Q: What does DFT (LDA) give for strontium hexafluoroplumbate (SrPbF6) (Fm-3m) (remark: doubtful)?
A: The hole effective mass (harmonic mean over directions) is 6.175 mₑ.

Q: What does DFT (r2SCAN) give for Sn6STe5 (P-3m1) (on the lattice of Pb6STe5) (remark: without LO-TO splitting)?
A: The highest-frequency Γ mode without LO–TO splitting is 165 1/cm.

Q: What does WC give for F1 Li2 O2 Rh1 (P-3m1)?
A: The calculated minimum vertical band gap is 1.631 eV.

Q: What does GLLB-SC give for chalcopyrite copper aluminum disulfide?
A: The calculated minimum vertical band gap is 3.807 eV.
Measurements on CuAlS2 (I-42d) find a band gap of 3.49 eV (chalcopyrite, 300 K, direct, electroreflectance).

Task: estimate the DFT-PBEsol result for the Nb-Pd-Zn compound NbPd6Zn (P4/mmm).
Answer: second-order elastic constant C33 260.6 GPa, second-order elastic constant C44 112.7 GPa, Poisson's ratio (Voigt–Reuss–Hill average) 0.321, longitudinal wave velocity of the polycrystalline aggregate 5.228 km s⁻¹, transverse wave speed cT in a polycrystalline solid 2.685 km s⁻¹ and elastic-constant Debye temperature TD 366.4 K

Task: estimate the DFT (r2SCAN) result for the Ti-Ni-Pd compound Ti2Ni2Pd (C2/m) (remark: doubtful: it relaxed to a cell whose proportions differ from the given one's by over 8%).
Answer: bulk modulus K 165 GPa

Q: What does DFT (r2SCAN) give for the Mn-Fe-In compound MnFe2In (Fm-3m)?
A: The net spin moment is 0.37 μ_B/atom.

Task: estimate the SevenNet-l3i5 (machine-learned potential) result for the strontium scandium oxide Sr3Sc2O6 (I4/mmm) (+2.4% isotropic strain within the (001) plane).
Answer: cell volume per atom 16.0 Å³ per atom